We ran r2SCAN+rVV10 on ZrO$_2$:(Zn,Mo) in the polar Pca2₁ phase, on 6.25% and 6.25% of cation sites respectively (zero pressure, one Zr$_{28}$Zn$_2$Mo$_2$O$_{64}$ SQS) (remark: not checked against measurements) and found that its bulk modulus (Voigt–Reuss–Hill average) is 181 GPa and its Hill-averaged shear modulus is 94 GPa.
We ran PBEsol with a finer k-mesh on r2SCAN+rVV10 geometries on the short-circuited W(110)/Pca2_1-HfO$_2$(001)/W(110) heterostructure (8 cation planes thick, bcc W strained to fit the film, abrupt single-domain model, polarization counted from cubic fluorite, with 1 O removed for each outermost cation at its top interface, polarized away from the top interface) (remark: not checked against measurements; includes any change in the interface's reconstruction) and found that its energy relative to the stoichiometric interface (O$_2$ reference at 0 K, uncorrected) is 4.23 eV per O removed.
When the reaction Ge* + TiCl4(g) → [1 Ti in Ge's place]* + GeCl4(g) at a top Ge atom (originally bonded to 5 O) on bare (110) surface of rutile GeO$_2$ (in-plane supercell area: 1.43 nm2) is calculated with ωB97M-V//r2SCAN+rVV10 (remark: not checked against measurements; sensitive to the slab's thickness), the calculated reaction energy of the conversion reaction is -0.75 eV.
When the band of the bend of OH bonded to Si (mixed with the Si-O stretch of OH bonded to Si; motion of the slab's own bonds; the higher in wavenumber of 2 such; one mode per cell) at the reacting site before the step Ga-O-H* + HfCl4 → Ga-O-HfCl3* + HCl (earlier: GaMe3 binds at O-H and loses Me as CH4, then H2O replaces the grafted group's Me with OH, releasing CH4 (twice)) on α-cristobalite SiO2(101) with 4.9 single silanols per nm² (1.6 nm² cell) is calculated with PBEsol (remark: such values missed their lab check in r2SCAN+rVV10; another conformer than in r2SCAN+rVV10), the ω$_{harm}$ is 907 cm⁻¹.
When the boron interstitial ($\mathrm{B_{i}}$) in CoSi in P2$_1$3 (in 1 bar B$_2$H$_6$ + 1 bar H$_2$, provided no compound precipitates) is calculated with PBEsol on rescaled r2SCAN geometries (remark: not checked against measurements), the common logarithm of the equilibrium B-to-host atom ratio in solid solution at 100 °C is -31.4, the common logarithm of the equilibrium B-to-host atom ratio in solid solution at 400 °C is -15.3 and the common logarithm of the equilibrium B-to-host atom ratio in solid solution at 800 °C is -7.8.
When an ordered monolayer of the silanetriol C10H7F17O3Si (O-H* + R-Si(OH)3 → O-Si(OH)2R* + H2O, R = 1H,1H,2H,2H-perfluorodecyl) on hydroxylated α-Al$_2$O$_3$(1-102) with terminal and bridging OH densities of 4.1 and 4.1 nm⁻² respectively (grafting density 2.74 molecules/nm², 2 per simulation cell) is calculated with rev-vdW-DF2 (remark: this kind of calculation missed its lab check; such tilts were far too large; the silanes aren't cross-linked), the average tail tilt angle from the surface normal is 44 deg.
We ran r2SCAN+rVV10//rev-vdW-DF2 on the surface reaction CH$_3$F_ads → CH$_3$_ads + F_ads on NiSi(010) terminated by both Ni and Si atoms (axis convention b < a < c) (remark: the same calculation in rev-vdW-DF2 missed its lab check; a structure isn't fully relaxed) and found that its energy barrier for the surface reaction from the adsorbed initial state is 0.48 eV and its transition-state energy relative to the gas-phase reactant is 0.21 eV.
When the ligand transfer F* + Al(CH3)3 → CH3* + AlF(CH3)2, which hands CH3 to a top Zr atom (originally bonded to 6 F; already with 1 CH3 in place of as many F) on β-ZrF4(100) (1.54 nm² cell) is calculated with ωB97M-V//r2SCAN+rVV10 (remark: not checked against measurements; the product has a lower form), the ΔE$_r$ from isolated reactants to desorbed products is 0.88 eV and the E$_{des}$ of the gaseous product is 1.62 eV.
When the etch step (*Si)2(*SiH)Si(OH) + HF(g) + HF(g) → (*Si)2(*SiH)SiF + HF(g) + H2O(g) (HF replacing OH, with a second HF as the proton's relay) on Si(100)-(2×1), with one OH and one H on each dimer, and every OH on the same side of the row (1.18 nm² cell) is calculated with ωB97M-V//r2SCAN+rVV10 (remark: not checked against measurements; the surface is metastable, as it has a lower form), the combined adsorption energy of the two reactant molecules before reaction (negative = exothermic) is -1.33 eV.
When Pt substituting for one Ru atom at a depth of 4.4 Å in Ru(10-11) is calculated with BEEF-vdW on rescaled rev-vdW-DF2 geometries (remark: the same calculation in rev-vdW-DF2 missed its lab check on pure metals), the substitution energy of Pt for Ru relative to bulk Pt and bulk Ru is 0.03 eV.
We ran r2SCAN+rVV10 on an N atom (in C7H12HfNO; bonded to 2 C and Hf) of the adsorbed product of the step O-Hf(C5H5)(NMe2)2* + H2O → O-Hf(C5H5)(NMe2)(OH)* + HNMe2 (earlier: HfCp(NMe2)3 binds at O-H and loses NMe2 as HNMe2) on a-HfO$_2$ (6.7 OH/nm²) (adsorbate coverage of 0.84 per nm²) (remark: one small patch, and a learned potential made the glass; the product may have lower forms) and found that its shortest N-C bond distance is 1.44 Å, its longest N-C bond distance is 1.45 Å, its bond length d(N-Hf) is 2.08 Å and its z − z(top heavy atom of the adsorbate-free surface) is 1.6 Å.
When the elementary step PtO(acac)* → PtO* + acac* over the Pt(111) slab (acac: acetylacetonate) is calculated with harmonic transition-state theory on optB88-vdW//rev-vdW-DF2 (remark: the same calculation in rev-vdW-DF2 missed its lab check on barriers), the log10(k$_1$/s⁻¹), forward step, T = 200 °C is 0.9, the log10(k$_1$/s⁻¹), forward step, T = 300 °C is 3.2, the log10(k$_1$/s⁻¹), forward step, T = 400 °C is 4.8 and the log10(k$_{rev}$/s⁻¹) at 300 °C, per site at unit coverages is 7.8.
When interstitial O near the interface of Al2O3 on GaN(0001) (3.2 Å into the GaN from interface 1, the Ga face, (0001), of GaN against Al2O3, bonded to 4 Ga at charge +2, bonded to 2 Ga + 1 N at charge 0) is calculated with HISS (remark: one site in one model; includes a wider rearrangement of the stack; the defect moves or rebonds away from this site; the same calculation in HSE06 missed its lab check), the disproportionation energy U_eff for 2 D^q → D^(q+1) + D^(q−1), q = +1 is -0.19 eV.
When Si–N bond rupture upon H$_3$PO$_4$ attack on the silicon nitride model compound SiF$_3$-NHSiH$_3$ in aqueous media (with 4 extra explicit water molecules and 1 M etchant, via an associative route) is calculated with ωB97M-V/SMD//B3LYP-D4 (remark: this method missed its lab check), the electronic energy of the Si–O bond-forming first transition state with respect to the separated reactants is -33.5 kJ/mol, the electronic energy change from the separated reactants to the first intermediate (adduct) is -61.7 kJ/mol, the electronic energy of TS2 (H transfer) relative to the separated reactants is -41.3 kJ/mol, the electronic energy of the second intermediate (adduct) relative to the isolated reactants is -74.5 kJ/mol, the electronic energy of TS3 (Si–O bond formation) relative to separated reactants is -67.9 kJ/mol and the electronic energy of the adduct (third intermediate) referenced to the infinitely separated reactants is -115.0 kJ/mol.
When a Sn atom (in a molecule with no bond to the surface; bonded to 4 N) of intact adsorbed Sn(NMe2)4 on (0001) face of beta-Si$_3$N$_4$ bearing 6.0 NH$_2$ and 6.0 NH species per square nanometre (adsorbate coverage of 0.67 per nm²) is calculated with r2SCAN ΔSCF on r2SCAN+rVV10 geometries (remark: not checked against measurements), the ΔE$_B$(Sn 3d5/2) relative to Sn bonded to 4 N in gas-phase TDMASn is -0.39 eV, the initial-state part of the Sn 3d5/2 shift (relative to Sn bonded to 4 N in gaseous Sn(NMe2)4) is 0.35 eV and the final-state (screening) part of the Sn 3d5/2 shift (relative to Sn bonded to 4 N in gaseous Sn(NMe2)4) is -0.74 eV.
We ran PBE0-D3(BJ)//ωB97X-D3(BJ) on the homogeneous gas-phase protolytic reaction between NbCl$_4$I and HI producing NbCl$_3$I$_2$ and HCl (remark: the same calculation in ωB97M-V missed its lab check on transition metals' reaction enthalpies) and found that its ΔH$_r$(T = 298 K) is 2.7 kJ/mol.